Simulation summary

1. CdSiS₃, sheet: r2SCAN (remark: doubtful) workfunction 5.03 eV
2. B2 ScRu, +3% uniaxial strain along [110]: PBE lowest ω_opt(Γ) (< 0 if imaginary) 196.3 cm⁻¹
3. wurtzite AlAs, -3% biaxial strain in the (10-10) plane: GW (G0W0@PBE) calculated Eg^dir 2.229 eV [measured: unstrained AlAs (F-43m): smallest direct gap = 3.0 eV (298 K)]
4. B2 RbBr, +2.25% uniaxial strain along [110], other dimensions held: PBE me* 0.33 m_0
5. TiHfCN [No. 160]: r2SCAN volumetric mass density 9.561 g/cm³, mean NN distance 2.202 Å, cell length a 3.145 Å, ⟨d⟩ from the Hf site to its 6 NNs 2.249 Å
6. Cd₂ZnS₃ [No. 119], +2% uniaxial strain along [100]: PBEsol hole conductivity effective mass (directional harmonic mean) 0.313 m_0, energy relative to the unstrained structure 1.560 meV per atom, uniaxial stress (tension positive) 1.185 GPa
7. LiZnPSe₄ [No. 82]: HSE06 calculated Eg^dir 3.024 eV
8. H₁₂CuGeN₂O₆ [No. 2], on the lattice of H12CuSnN2O6: vdW-DF-C09 net magnetization 0.05 μB per atom